Task: estimate the PET-OMAD-S (machine-learned potential) result for monoclinic barium sulfide (Ba6S5) (C2/m, No. 12).
Answer: energy of formation -1.9 eV per atom